Q: What does HSE06 + SOC give for the Al0.5625In0.4375As–AlSb0.5625P0.4375 heterointerface, (001) orientation, at the in-plane lattice constant of AlAs0.5625Sb0.4375 (remark: the electron barrier from the first layer into the second and hole barrier from the first layer into the second missed their lab checks)?
A: The CBM of AlSb0.5625P0.4375 relative to Al0.5625In0.4375As is 0.171 eV.

Task: estimate the HSE06 + SOC result for the Ge0.25Si0.75–Ge0.46875Si0.53125 heterointerface, (001) orientation, at the in-plane lattice constant of Ge0.25Si0.75 (remark: the electron barrier from the first layer into the second missed its lab check).
Answer: CBM of Ge0.46875Si0.53125 relative to Ge0.25Si0.75 0.095 eV

Q: What does HSE06 + SOC give for the Al0.75In0.25N–Ga0.6875Al0.3125N heterointerface, (10−10) orientation, at the in-plane lattice constant of GaN (remark: the electron barrier from the first layer into the second missed its lab check)?
A: The CBM of Ga0.6875Al0.3125N relative to Al0.75In0.25N is 0.300 eV.

Task: estimate the HSE06 + SOC result for InP0.6875Sb0.3125/AlSb on GaSb(001).
Answer: CBM of AlSb relative to InP0.6875Sb0.3125 0.962 eV, VBM of InP0.6875Sb0.3125 relative to AlSb -0.079 eV and calculated energy gap of InP0.6875Sb0.3125 0.573 eV

Q: What does HSE06 + SOC give for the Ge–In0.4375Al0.5625P0.875Sb0.125 heterointerface, (110) orientation, at the in-plane lattice constant of GaAs (remark: this method failed a lab check: barrier for electrons)?
A: The CBM of In0.4375Al0.5625P0.875Sb0.125 relative to Ge is 0.053 eV.

Q: What does HSE06 + SOC give for the Al0.8125Ga0.1875As0.875P0.125–In0.3125Al0.6875As0.3125P0.6875 heterointerface, (001) orientation, at the in-plane lattice constant of GaAs?
A: The CBM of In0.3125Al0.6875As0.3125P0.6875 relative to Al0.8125Ga0.1875As0.875P0.125 is -0.047 eV.

Q: What does HSE06 + SOC give for In0.5625Al0.4375As0.1875P0.75Sb0.0625/Ge on GaAs(110) (remark: this method failed a lab check: barrier for electrons)?
A: The CBM of Ge relative to In0.5625Al0.4375As0.1875P0.75Sb0.0625 is -0.136 eV.

Q: What does HSE06 + SOC give for the Ge0.40625Si0.59375–Sn0.125Si0.875 heterointerface, (001) orientation, at the in-plane lattice constant of Ge (remark: the electron barrier from the first layer into the second missed its lab check)?
A: The CBM of Sn0.125Si0.875 relative to Ge0.40625Si0.59375 is -0.040 eV, the VBM of Ge0.40625Si0.59375 relative to Sn0.125Si0.875 is 0.142 eV and the calculated energy gap of Sn0.125Si0.875 is 0.733 eV.

Q: What does HSE06 + SOC give for the Al0.75In0.25As–AlSb0.5625P0.4375 heterointerface, (001) orientation, at the in-plane lattice constant of Al0.75In0.25As (remark: the electron barrier from the first layer into the second and hole barrier from the first layer into the second missed their lab checks)?
A: The CBM of AlSb0.5625P0.4375 relative to Al0.75In0.25As is -0.198 eV.

Task: estimate the HSE06 + SOC result for GaAs0.6875P0.3125/GaP0.5Sb0.5 on GaAs(001) (remark: the electron barrier from the first layer into the second and hole barrier from the first layer into the second missed their lab checks).
Answer: CBM of GaP0.5Sb0.5 relative to GaAs0.6875P0.3125 0.118 eV

Q: What does HSE06 + SOC give for the In0.25Al0.5Ga0.25N–Ga0.9375In0.0625N heterointerface, (0001) orientation, at the in-plane lattice constant of GaN (remark: the electron barrier from the first layer into the second missed its lab check)?
A: The CBM of Ga0.9375In0.0625N relative to In0.25Al0.5Ga0.25N is 0.017 eV and the calculated energy gap of In0.25Al0.5Ga0.25N is 3.125 eV.

Task: estimate the HSE06 + SOC result for the Al0.4375In0.5625P–Cd0.5Zn0.5S heterointerface, (110) orientation, at the in-plane lattice constant of Ge (remark: this method failed a lab check: barrier for electrons).
Answer: CBM of Cd0.5Zn0.5S relative to Al0.4375In0.5625P -0.532 eV

Q: What does HSE06 + SOC give for In0.25Ga0.75P0.3125Sb0.6875/InAs on GaSb(001)?
A: The CBM of InAs relative to In0.25Ga0.75P0.3125Sb0.6875 is -0.654 eV and the calculated energy gap of In0.25Ga0.75P0.3125Sb0.6875 is 0.453 eV.

Q: What does HSE06 + SOC give for In0.4375Al0.5625P/GaAs0.75P0.25 on GaAs(001)?
A: The CBM of GaAs0.75P0.25 relative to In0.4375Al0.5625P is -0.019 eV.

Task: estimate the HSE06 + SOC result for the AlSb0.1875P0.8125–AlP0.125As0.875 heterointerface, (001) orientation, at the in-plane lattice constant of GaAs (remark: the electron barrier from the first layer into the second and hole barrier from the first layer into the second missed their lab checks).
Answer: CBM of AlP0.125As0.875 relative to AlSb0.1875P0.8125 0.218 eV

Task: estimate the HSE06 + SOC result for the InSb0.3125As0.6875–In0.6875Al0.3125P0.4375Sb0.5625 heterointerface, (001) orientation, at the in-plane lattice constant of GaSb.
Answer: CBM of In0.6875Al0.3125P0.4375Sb0.5625 relative to InSb0.3125As0.6875 0.699 eV, VBM of InSb0.3125As0.6875 relative to In0.6875Al0.3125P0.4375Sb0.5625 0.111 eV and calculated energy gap of InSb0.3125As0.6875 0.097 eV

Task: estimate the HSE06 + SOC result for the Al0.5In0.5P–In0.125Al0.375Ga0.5As heterointerface, (110) orientation, at the in-plane lattice constant of GaAs.
Answer: CBM of In0.125Al0.375Ga0.5As relative to Al0.5In0.5P 0.090 eV

Q: What does HSE06 + SOC give for the In0.25Al0.625Ga0.125N–GaN heterointerface, (0001) orientation, at the in-plane lattice constant of ZnO (remark: the electron barrier from the first layer into the second missed its lab check)?
A: The CBM of GaN relative to In0.25Al0.625Ga0.125N is -0.016 eV.

Q: What does HSE06 + SOC give for the Al0.0625Ga0.9375P0.6875Sb0.3125–AlAs heterointerface, (001) orientation, at the in-plane lattice constant of GaAs (remark: the electron barrier from the first layer into the second and hole barrier from the first layer into the second missed their lab checks)?
A: The CBM of AlAs relative to Al0.0625Ga0.9375P0.6875Sb0.3125 is -0.307 eV.

Q: What does HSE06 + SOC give for the InP0.5625As0.4375–InSb0.3125P0.6875 heterointerface, (001) orientation, at the in-plane lattice constant of GaSb?
A: The CBM of InSb0.3125P0.6875 relative to InP0.5625As0.4375 is 0.172 eV and the calculated energy gap of InSb0.3125P0.6875 is 0.573 eV.

Q: What does HSE06 + SOC give for GaP0.5625Sb0.4375/Cd0.125Mg0.875S on GaAs(110) (remark: this method failed a lab check: barrier for electrons)?
A: The CBM of Cd0.125Mg0.875S relative to GaP0.5625Sb0.4375 is 0.036 eV.

Q: What does HSE06 + SOC give for the Al0.5Ga0.5As0.3125P0.6875–In0.3125Al0.5Ga0.1875P heterointerface, (001) orientation, at the in-plane lattice constant of GaAs?
A: The CBM of In0.3125Al0.5Ga0.1875P relative to Al0.5Ga0.5As0.3125P0.6875 is 0.080 eV.

Q: What does HSE06 + SOC give for the Al0.25In0.75As–In0.5Al0.5As0.125P0.875 heterointerface, (001) orientation, at the in-plane lattice constant of InP?
A: The CBM of In0.5Al0.5As0.125P0.875 relative to Al0.25In0.75As is 0.586 eV.

Task: estimate the HSE06 + SOC result for the GaAs–AlSb0.1875As0.8125 heterointerface, (001) orientation, at the in-plane lattice constant of AlP0.5625Sb0.4375.
Answer: CBM of AlSb0.1875As0.8125 relative to GaAs 0.319 eV